Computed values

| compound | space group | functional | Cu–Zn nearest-neighbor distance [Å] | Pd–Zn nearest-neighbor distance [Å] | La–Pd nearest-neighbor distance [Å] |
|---|---|---|---|---|---|
| La2PdCu3Zn4 | P-4m2, #115 | r²SCAN | 2.43 | 2.51 | 3.22 |